{"compound": "YAgSn", "system": "film with its surfaces parallel to the (10-10) planes, about 8 Å thick", "method": "LDA", "electronic density of states near the Fermi level (within about 0.2 eV) [states/eV per atom]": 0.628}
{"compound": "Pd5Ag4", "space_group": "I4/mmm", "method": "PBEsol", "cell volume per atom [Å³ per atom]": 15.4}
{"compound": "Ti2MoAl", "space_group": "P4/mmm", "method": "r²SCAN+SOC", "electronic density of states near the Fermi level (within about 0.2 eV) [states/eV per atom]": 0.620, "average Fermi velocity [10⁵ m/s]": 3.773}
{"compound": "FeCoSi", "space_group": "P-62m", "system": "neutral Fe-on-Co antisite, 27-atom cell, from the pure elements", "method": "r²SCAN+rVV10", "remark": "doubtful: it includes the strain energy of another functional's geometry", "E_f [eV]": 0.24}
{"compound": "Bi3SbS2Te4", "space_group": "P1", "system": "H_{i}^{0}, 30-atom cell, from the pure elements", "method": "r²SCAN+D3(BJ)", "E_f [eV]": 0.87}
{"compound": "BaCu (11-20) surface", "space_group": "R-3m", "system": "4.4 Å film", "method": "SG4", "electronic density of states near the Fermi level (within about 0.2 eV) [states/eV per atom]": 0.592}
{"compound": "Ca2Pd3", "space_group": "P4/mbm", "method": "MS-PBEl", "computed band gap [eV]": 0.00}
{"compound": "Ti4NbNi3Ge4", "space_group": "Pm", "method": "mBEEF", "electronic density of states near the Fermi level (within about 0.4 eV) [states/eV per atom]": 0.679}
{"compound": "Nb4NiAs", "space_group": "P4/mcc", "method": "PBEsol+DMFT", "largest persistent d-electron local moment in the paramagnet [μ_B]": 0.113, "maximum instantaneous local moment of a d shell [μ_B]": 1.749}
{"compound": "ordered Hf0.8Zr0.2Co", "space_group": "P4/mmm", "method": "HSE06", "near-E_F spin polarization [%]": 64.21}
{"compound": "PbSe (11-20) surface", "space_group": "P63/mmc", "system": "8.4 Å film", "method": "HSE06", "computed direct gap E_g,dir [eV]": 1.507, "expt.": "bulk PbSe (rocksalt, Fm-3m): smallest direct gap 0.29 eV (300 K)"}
{"compound": "Nb3Mo2CrC6", "space_group": "C2/m", "method": "HSE06", "magnetic moment [μB/atom]": 0.11}
{"compound": "Y2NiF8", "space_group": "C2/m", "system": "(110) surface, 16.5 Å film", "method": "HSE06", "magnetic moment [μB/atom]": 0.18}
{"compound": "Mn2AlSi", "system": "film with its surfaces parallel to the (100) planes, about 8 Å thick (on the ordered crystal's own axes), with Zn for the outermost Al", "method": "PBEsol", "average nearest-neighbour interatomic distance [angstrom]": 2.486, "out-of-plane distance between the outermost atoms [angstrom]": 6.046, "d_NN between a substituted site and the rest of the film [angstrom]": 2.607}
{"compound": "ordered HfBr2.5I0.5", "space_group": "Amm2", "method": "LDA", "electronic density of states near the Fermi level (within about 0.4 eV) [states/eV per atom]": 0.534}
{"compound": "GaAl6N7", "space_group": "Imm2", "system": "Si_{Al} (site 3 of 3), 8.33% Si", "method": "HSE06", "remark": "doubtful", "total spin magnetic moment of the cell [μ_B]": 0.032, "largest atomic spin magnetic moment [μ_B]": 0.001}